Simulation summary

formula & symmetry & case & theory & remark & result \\
\hline
NaCaP & F-43m & - & PET-OMat-S+D3(BJ) (machine-learned potential) & without LO-TO splitting & top zone-centre optical mode 243 cm-1 \\
KZrF$_5$ & Immm & ε$_{biax}$ = -0.5% in the (001) plane & HSE06 & - & theoretical band gap 8.32 eV \\